DFT results

Q: What does HSE06 give for Mg2HgZn2O5 (space group R3m) (at 6 GPa)?
A: The computed direct band gap is 1.280 eV.

Q: What does r²SCANh give for SrCaS2 (space group P4/mmm) (-1.5% biaxial strain in the (001) plane)?
A: The computed direct band gap is 3.411 eV.

Q: What does evGW@r²SCAN give for La2ZnNiO6 (space group R-3)?
A: The computed direct band gap is 3.164 eV.

Task: estimate the rVV10 result for SnPt2S4Se2 (space group P3m1) (+1.5% uniaxial strain along [1-100]) (remark: doubtful: the gap is so narrow that the bands may be crossed or inverted).
Answer: computed direct band gap 0.740 eV

Task: estimate the mBJ result for CuAgIn2Se2Te2 (space group P1) (+2.25% shear strain between [010] and [100]).
Answer: computed direct band gap 0.660 eV

Q: What does HSE06 give for ScIn2N3 (space group Cmc2_1) (on the lattice of ScGa2N3)?
A: The computed direct band gap is 2.601 eV.

Q: What does r2SCAN give for BaW2Se6 (space group C2/m)?
A: The computed direct band gap is 0.682 eV.

Q: What does DD-r²SCANH+SOC give for Ca3Sn2PbTe6 (space group C2/m)?
A: The computed direct band gap is 0.197 eV.

Q: What does HSE06 give for InB3N4 (space group Cm) (+1% biaxial strain in the (001) plane, other dimensions held)?
A: The computed direct band gap is 1.927 eV.

Q: What does r2SCAN give for Cd4SSeTe2 (space group R3m) (+0.5% biaxial strain in the (0001) plane)?
A: The computed direct band gap is 0.533 eV.

Q: What does QSGW give for cubic calcium hexafluorozirconate?
A: The computed direct band gap is 13.29 eV.

Task: estimate the r2SCAN result for Sn5SSe2Te2 (space group R3m) (remark: doubtful: the cells may differ in a second way, such as a distortion that only some of them made, so their differences needn't come from the stated change).
Answer: computed direct band gap 0.288 eV